Calculated properties

rutile phase of TiO2, (101) epi layer, fully strained to SnO2, sp. gr. P1, a, b, c directions of the ideal rutile cell / r²SCAN+rVV10 (remark: not checked against measurements; functionals disagree on how polar it is; undoped rutile TiO2 comes out much too soft) / mean Ti polar displacement along the a axis 0.005 Å / average polar displacement of Ti along b 0.001 Å / average c-axis polar displacement of titanium atoms 0.003 Å
anatase polymorph of TiO2 with substitution of 1 Ti by W and 2 O by N in every 16 formula units, lowest-energy configuration found, zero stress, space group Pm, axes of the ideal anatase cell with a ≤ b / LDA (remark: not checked against measurements; includes local shifts around the defects) / mean Ti polar displacement along the a axis 0.000 Å / average polar displacement of Ti along b 0.000 Å / average c-axis polar displacement of titanium atoms 0.002 Å / P_ion (formal charges) 4.1 μC/cm²